Ru [P63/mmc], cleavage through a sheet of Ir on Ru sites in the (0001) plane, 3.95 Ir per nm² or 1 per 4 primitive cells of the plane, neutral cell, cut between atomic planes 2.13 Å apart
functional: r²SCAN+rVV10 on r²SCAN geometries
remark: the same calculation in r2SCAN missed its lab check
segregation energy per Ir atom from the bulk to the relaxed fracture surface (negative for an embrittler): -0.16 eV
relative change in relaxed work of separation with respect to the pure crystal: -1.6 %